Calculated properties

C54 titanium digermanide, -1% biaxial strain in the (100) plane by r²SCAN -> density of states within about 0.2 eV of the Fermi level 0.320 states/eV per atom, energy relative to the unstrained cell 3.063 meV/atom, mean in-plane stress, positive in tension -3.254 GPa
C₂NNbZr₂ (P3̄m1, trigonal) by OFR2 -> density of states within about 0.2 eV of the Fermi level 0.256 states/eV per atom
MoTa₃W₂ (Cmm2, orthorhombic) by optB88-vdW -> density of states within about 0.2 eV of the Fermi level 0.721 states/eV per atom
Al₄Hf₂La (I4/mmm, tetragonal) by HISS+SOC -> density of states within about 0.2 eV of the Fermi level 0.507 states/eV per atom
Ca3InN (Pm-3m) by r2SCAN+D3(BJ) -> density of states within about 0.2 eV of the Fermi level 0.602 states/eV per atom
LiNiH3 (Pm-3m) by r2SCAN+rVV10 -> density of states within about 0.2 eV of the Fermi level 0.139 states/eV per atom
Ag₂Ca₃Ga (Cmmm, orthorhombic) by PBEsol -> density of states within about 0.2 eV of the Fermi level 0.560 states/eV per atom, shear modulus (Hill average) 23.06 GPa, Young's modulus (Hill average) 58.74 GPa, Drude plasma energy (mean over directions) 4.498 eV, resistivity times mean free path, ρλ (mean over directions) 16.07 10⁻¹⁶ Ω m², Poisson's ratio (Hill average) 0.273
YTiRuAg (P4mm), on the lattice of YScRuAg by vdW-DF2 -> density of states within about 0.2 eV of the Fermi level 1.093 states/eV per atom, mean Fermi velocity 2.459 10⁵ m/s
Au₂BiGe₂Sb (Pm, monoclinic), -1% uniaxial strain along [001] by PBEsol -> density of states within about 0.2 eV of the Fermi level 0.434 states/eV per atom
BaCo₂Sb₂ (I4/mmm, tetragonal) by HSE06 (remark: doubtful: it relaxed to a cell whose proportions differ from the given one's by over 8%) -> density of states within about 0.2 eV of the Fermi level 0.285 states/eV per atom, spin polarisation near the Fermi level -46.02 %, elastic constant C11 113.2 GPa, elastic constant C12 14.89 GPa, elastic constant C13 33.74 GPa, elastic constant C33 70.15 GPa
MgPd₃Sc₂ (P4/mmm, tetragonal) by HSE06 (remark: doubtful) -> density of states within about 0.2 eV of the Fermi level 0.439 states/eV per atom
C₃Ge₂Si₄Ta (Cm, monoclinic) by HSE06 -> density of states within about 0.2 eV of the Fermi level 0.236 states/eV per atom